DFT results

- wurtzite AlN (P6₃mc, #186), Ti atom occupying an Al lattice site, μ_tot(q = +1) = 0 μB, μ_tot(q = 0) = 1 μB: HSE06 (remark: such values missed their lab check) PL FWHM (0 K, electron capture, initial charge +1) 0.63 eV, emission linewidth at 0 K for hole capture by the 0 charge state 0.62 eV
- diamond cubic Si (Fd-3m), As on Si's site next to Pt on Si's site, net spin 1 μB at charge 0 and 2 μB at charge -1: r2SCAN (remark: the spin is unsure; one charge would lose its carrier to a band; such values missed their lab check) emission linewidth at 0 K for hole capture by the -1 charge state 0.07 eV
- α-quartz SiO₂ (P3₂21, #154), C atom occupying an O lattice site neighboring a F atom occupying an O lattice site, μ_tot(q = +1) = 0 μB, μ_tot(q = 0) = 1 μB: HSE06 (remark: such values missed their lab check) PL FWHM (0 K, electron capture, initial charge +1) 0.66 eV
- α-Al₂O₃ (R3̄c, #167), La atom occupying an Al lattice site neighboring a vacancy on the O sublattice, μ_tot(q = -1) = 1 μB, μ_tot(q = -2) = 0 μB: HISS (remark: the spin is unsure; such values missed their lab check) emission linewidth at 0 K for hole capture by the -2 charge state 0.67 eV
- 4H-SiC, B atom occupying a C lattice site neighboring a vacancy on the Si sublattice, at the h site of Si and the k site of C, spin moment 0 μB in charge state +3 and 1 μB in charge state +2: HISS (remark: it has rearranged away from the named sites; the spin is unsure; may be a broken-symmetry spin state; one charge is never the lowest (negative U); such values missed their lab check) PL FWHM (0 K, electron capture, initial charge +3) 0.33 eV, emission linewidth at 0 K for hole capture by the +2 charge state 0.43 eV
- hafnon (HfSiO₄), vanadium atom occupying a Hf lattice site, μ_tot(q = +1) = 0 μB, μ_tot(q = 0) = 1 μB: HSE06 (remark: such values missed their lab check) PL FWHM (0 K, electron capture, initial charge +1) 0.54 eV
- baddeleyite-type HfO₂, S atom occupying an O lattice site neighboring a vacancy on the O sublattice, at O sites with 3 Hf neighbors (average 2.08 Å) and 3 Hf neighbors (average 2.08 Å), spin moment 1 μB in the +3 charge state and 0 μB in the +2 charge state, with the +3 charge state in a metastable structure: HSE06 (remark: it has rearranged away from the named sites; one charge is never the lowest (negative U); such values missed their lab check) PL FWHM (0 K, electron capture, initial charge +3) 0.54 eV